crystal & space group & theory & result \\
\hline
SrLa2Te3 & P-3m1 & r2SCAN+rVV10 & formation energy -1.89 eV per atom \\
C13H12N2O4S2 & P-1 & HSE06 & theoretical band gap 2.88 eV \\
CrPd2 & Pnma & r2SCAN & largest spin moment within a sphere 3.37 μB; best other order less best altermagnet -113 meV per magnetic atom \\
VNi₂Pt₂ & C2/m & r2SCAN & formation energy -0.33 eV per atom \\
LiScTl₂ & P4/mmm & r2SCAN & electrons per atom (filled shells, Sc 3d) 1.9; band centre from the Fermi level (filled shells, Sc 3d) -1.77 eV; electrons per atom (filled shells, Tl 6s) 1.4; band centre from the Fermi level (filled shells, Tl 6s) -6.91 eV; electrons per atom (filled shells, Tl 6p) 2.3; band centre from the Fermi level (filled shells, Tl 6p) -2.42 eV \\
Sr2InGaS5 & Cmc21 & r2SCAN & gap slope with pressure -12.8 meV/GPa; theoretical gap slope with log volume 0.62 eV; theoretical least direct gap slope with log volume 0.33 eV; hydrostatic bulk modulus 48.6 GPa \\
SrAu₄Cd₂ & I4/mmm & r2SCAN & colour CIELAB (L*) 88; colour CIELAB (a*) -5; colour CIELAB (b*) 6; colour CIELAB (C*) 8 \\
FePd5Te & P4/mmm & r2SCAN & magnetic moment 0.00 μB per atom \\
Cs4VTe4 & P42/nmc & r2SCAN+rVV10 & energy above hull 11 meV/atom; cohesive energy 3.06 eV/atom; density 4.18 g/cm³; formation energy with spin-orbit coupling -1.045 eV/atom \\
Ba2HfO2S2 & I4/mmm & r2SCAN & nearest neighbours (Hf–O) 2.16 Å; nearest neighbours (Hf–S) 2.57 Å; nearest neighbours (Ba–O) 3.00 Å \\
MgMnFeO₄ & P4₁22 & r2SCAN+U & electrons per atom (filled shells, Mn 3d) 4.9; band centre from the valence band top (filled shells, Mn 3d) -4.04 eV; electrons per atom (filled shells, Fe 3d) 5.6; band centre from the valence band top (filled shells, Fe 3d) -6.59 eV; electrons per atom (filled shells, O 2p) 5.2; band centre from the valence band top (filled shells, O 2p) -3.82 eV \\
CaPdZn₂Si & Imm2 & r2SCAN & states at the Fermi level 0.46 per eV per atom \\